DFT results

crystal & symmetry & theory & result \\
\hline
PtPTe & Pbcn & HSE06 hybrid DFT & theoretical energy gap 1.78 eV \\
Ca$_3$NiGa$_3$Si$_2$ & P$\bar{6}$2m & r2SCAN meta-GGA & magnitude of the Ni quadrupole coupling constant 15.3 MHz; highest NQR transition frequency for Ni 7.66 MHz; V$_{zz}$(Ga) -5.94 ×10²¹ V/m²; quadrupole asymmetry parameter for gallium 0.02; magnitude of the Ga quadrupole coupling constant 24.6 MHz; highest NQR transition frequency for Ga 12.3 MHz \\
Cu$_2$NiSe$_2$ & Ibam & r2SCAN meta-GGA & E$_{form}$ -0.15 eV atom⁻¹ \\
Y$_3$Zr$_2$TaN$_6$ & C2/m & r2SCAN meta-GGA & σ$_{abs}$/V for a small spherical nanoparticle in water at λ = 400–700 nm 49 μm²/μm³; σ$_{abs}$/V for a small spherical nanoparticle in water at λ = 700–1350 nm 3.0 μm²/μm³ \\
GdCoTeO6 & P-31c & r2SCAN+U & Te 5s electron count per atom (filled states) 0.7; VBM-referenced center of mass of the occupied Te 5s partial DOS -9.42 eV; Te 5p electron count per atom (filled states) 1.2; VBM-referenced center of mass of the occupied Te 5p partial DOS -5.59 eV; O 2p electron count per atom (filled states) 5.0; VBM-referenced center of mass of the occupied O 2p partial DOS -2.78 eV \\
KCuPuBr$_5$ & C2/c & r2SCAN+U & average Bader volume per K atom 23.7 Å^3; average Bader volume per Cu atom 16.1 Å^3; average Bader volume per Pu atom 21.8 Å^3; average Bader volume per Br atom 41.2 Å^3 \\
C$_{13}$H$_{12}$CrO$_5$ & P$\bar{1}$ & r2SCAN+rVV10 & Cr 3d electron count per atom (filled states) 5.3; VBM-referenced center of mass of the occupied Cr 3d partial DOS -1.32 eV; H 1s electron count per atom (filled states) 0.7; VBM-referenced center of mass of the occupied H 1s partial DOS -6.21 eV; C 2p electron count per atom (filled states) 2.7; VBM-referenced center of mass of the occupied C 2p partial DOS -5.72 eV \\
C10H14Cu2N4O8 & P-1 & r2SCAN+rVV10 shifted to the HSE06 gap & n$_∞$ 1.71; clamped-ion dielectric permittivity ε(∞) 2.94; real part of the complex refractive index at 589 nm 1.75; birefringence in the long-wavelength limit 0.269; optical birefringence at 589 nm 0.301; reciprocal dispersive power 32 \\
Cr$_3$NiRh$_{12}$ & P4/mmm & r2SCAN meta-GGA & E$_{form}$ -0.11 eV atom⁻¹ \\
CsTlWS$_4$ & P2$_1$/m & r2SCAN+rVV10 & energy above hull (E$_{hull}$) 0.0 meV/atom; energy of cohesion 4.31 eV atom⁻¹; mass density 5.09 g/cc; formation energy with SOC -0.877 eV atom⁻¹ \\
RbAcTiO$_4$ & P2$_1$/m & r2SCAN shifted to the HSE06 gap & b-axis refractive index at 589 nm 1.71; index of refraction along c at a wavelength of 589 nm 1.72; refractive index at 589 nm normal to the bc plane 1.80 \\
Li7Nb8O24 & P1 & HSE06 hybrid DFT & theoretical energy gap 2.18 eV \\
RbPoS3 & P-1 & r2SCAN+rVV10 & nearest-neighbour spacing d(S–S) 2.10 Å; shortest Po–S distance 2.46 Å; shortest Rb–S distance 3.30 Å \\
Al11O15N & P1 & HSE06 hybrid DFT & theoretical energy gap 5.96 eV \\
TaV$_2$Pd$_8$ & C2/m & r2SCAN meta-GGA & net spin moment 0.00 μ_B/atom \\
Sc3MgO & Cmcm & r2SCAN meta-GGA & DOS at the Fermi level 0.65 per eV per atom \\
C6H20BGaO & P-1 & r2SCAN+rVV10 shifted to the HSE06 gap & refractive index at 589 nm in a direction 42° from the b axis 1.56; real part of the refractive index at 589 nm with the electric field 47° off the a axis 1.58; refractive index at 589 nm at 29° to the c axis 1.60 \\
Mo$_2$Rh$_9$Pd & P4/mmm & r2SCAN meta-GGA & Mo 4d partial density of states at the Fermi level per eV per Mo atom 0.55; Rh 4d partial density of states at the Fermi level per eV per Rh atom 0.74; Pd 4d partial density of states at the Fermi level per eV per Pd atom 0.72 \\
Y3Ga & Immm & r2SCAN meta-GGA & volume 27.9 Å³/atom \\
BiCu2AlS4 & I-42m & r2SCAN meta-GGA & electron mass m* in the basal (ab) plane 0.65 m_0; effective electron mass in the c direction 2.0 m_0 \\
C$_{11}$H$_{11}$ClN$_2$O & P2$_1$ & r2SCAN+rVV10 & V$_{zz}$(O) -13.8 ×10²¹ V/m²; quadrupole asymmetry parameter for oxygen 0.58; magnitude of the O quadrupole coupling constant 8.57 MHz; highest NQR transition frequency for O 2.43 MHz; V$_{zz}$(Cl) 34.5 ×10²¹ V/m²; quadrupole asymmetry parameter for chlorine 0.11 \\
BeNiGe$_2$O$_6$ & C2/c & r2SCAN+U & effective mass of electrons at an angle of 2° to the normal of the ab plane 0.47 m_0; electron mass transverse to that direction 0.39 m_0 \\
Tl2CrV2Se6 & C2/m & r2SCAN meta-GGA & DOS at the Fermi level (SOC included) 0.27 per eV per atom \\
CsNb(PO$_4$)$_2$ & C2/m & r2SCAN meta-GGA & average Bader volume per Cs atom 37.3 Å^3; average Bader volume per Nb atom 8.8 Å^3; average Bader volume per P atom 2.9 Å^3; average Bader volume per O atom 17.0 Å^3 \\
Na3Pb2PaSe6 & C2/m & r2SCAN+rVV10 & V$_{zz}$(Pb) 0.98 ×10²¹ V/m²; quadrupole asymmetry parameter for lead 0.85; V$_{zz}$(Pa) 3.65 ×10²¹ V/m²; quadrupole asymmetry parameter for protactinium 0.89 \\
CaMnGe$_2$O$_7$ & C2 & r2SCAN+U & elastic stiffness constant C$_{44}$ 63.7 GPa; elastic stiffness constant C$_{55}$ 92.6 GPa; elastic stiffness constant C$_{66}$ 57.3 GPa; elastic stiffness constant C$_{15}$ 4.2 GPa; elastic stiffness constant C$_{25}$ 41.3 GPa; elastic stiffness constant C$_{35}$ 25.4 GPa \\
Ca$_2$Bi$_{10}$O$_{17}$ & Cm & r2SCAN+rVV10 & shortest Bi–O distance 2.01 Å; shortest Ca–O distance 2.34 Å \\
YbCuSb$_2$ & P4/nmm & r2SCAN meta-GGA & Yb 5d electron count per atom (filled states) 2.1; Yb 4f electron count per atom (filled states) 13.7; occupied Yb 4f band center relative to the Fermi level -0.40 eV; Cu 3d electron count per atom (filled states) 9.8; occupied Cu 3d band center relative to the Fermi level -3.29 eV; Sb 5s electron count per atom (filled states) 1.5 \\
FrEuSb & P4/nmm & r2SCAN+rVV10 & V$_{zz}$(Fr) 0.44 ×10²¹ V/m²; quadrupole asymmetry parameter for francium 0.00; V$_{zz}$(Eu) 6.83 ×10²¹ V/m²; quadrupole asymmetry parameter for europium 0.00; magnitude of the Eu quadrupole coupling constant 149 MHz; highest NQR transition frequency for Eu 44.7 MHz \\
CrZrSnO$_6$ & P4$_2$nm & r2SCAN+U & electron mass m* in the basal (ab) plane 6.9 m_0; effective electron mass in the c direction 42 m_0 \\
Ba$_2$NbF$_8$ & Cm & r2SCAN meta-GGA & Ba 5p electron count per atom (filled states) 5.9; VBM-referenced center of mass of the occupied Ba 5p partial DOS -12.69 eV; Nb 4d electron count per atom (filled states) 2.5; VBM-referenced center of mass of the occupied Nb 4d partial DOS -5.52 eV; F 2p electron count per atom (filled states) 5.6; VBM-referenced center of mass of the occupied F 2p partial DOS -5.87 eV \\
Tl(NO$_3$)$_2$ & P1 & r2SCAN meta-GGA & energy offset between the first and second valence bands 0.08 eV \\